r2SCAN+rVV10 run on P63/mcm Sc5Ge3(0001) on R-3m Ba2NF(0001) finished: shortest distance across = 2.03 Å, interface dipole = 1.85 eV
r2SCAN+rVV10 run on fcc Co(111) on top of CaCu5-type YCo₅(0001) finished: work of separation = 4.94 J/m², shortest distance across = 2.42 Å, contact potential = 0.72 eV
r2SCAN+rVV10 run on Fm-3m Co(110) on R3m GeTe(11-20) (remark: this method failed a lab check: work of separation) finished: work of separation = 2.56 J/m²
r2SCAN meta-GGA run on TiRe on InGaAs2(001) finished: interface energy = 0.07 J/m²
r2SCAN meta-GGA run on largely disordered Zr₃Ir on amorphous Al₂O₃, with 4.5 interfacial O atoms per nm² (remark: a learned potential made the glass) finished: work function of the parted electrode = 3.681 eV
r2SCAN meta-GGA run on crystalline HfMoC2 on amorphous ZrO2 (remark: a learned potential made the glass) finished: work function of the parted electrode = 3.425 eV, unrelaxed work of separation = 2.159 J/m²
r2SCAN+rVV10 run on K(110)/Ta-terminated TaN(101̄1) (tungsten carbide structure) interface finished: work of separation = 1.11 J/m², work of adhesion (at most twice the metal's surface energy) = 0.26 J/m², contact angle = 0 degrees, spacing = 2.94 Å
a dielectric-dependent hybrid + spin-orbit coupling run on Bi₀.₅La₀.₅InO₃/PbHfO₃ heterojunction, coherently strained to (001)-oriented PbHfO₃ finished: hole barrier from the first layer into the second = -0.153 eV, calculated first layer's gap = 3.988 eV, calculated second layer's gap = 3.484 eV
r2SCAN+rVV10 with HSE06 band edges run on Pbca ZnSb(001) on Pmn21 Cu3PSe4(010) finished: valence offset (film less substrate) = 0.74 eV
HSE06 + spin-orbit coupling run on In₀.₃₇₅Al₀.₅₆₂₅Ga₀.₀₆₂₅As/InP heterojunction, coherently strained to (001)-oriented InP finished: electron barrier from the first layer into the second = -0.294 eV, hole barrier from the first layer into the second = 0.198 eV, calculated first layer's gap = 1.480 eV, calculated second layer's gap = 1.384 eV
r2SCAN+rVV10 run on Fm-3m CoSi2(111) on R-3m RbLuSe2(10-14) (remark: this method failed a lab check: work of separation) finished: work of separation = 0.69 J/m²
r2SCAN+rVV10 run on tetragonal Ga₂AsP(112) [zincblende (110)] on top of rhombohedral TlSbTe₂(101̄4) finished: work of separation = 0.41 J/m², shortest distance across = 2.63 Å, interface dipole = 0.65 eV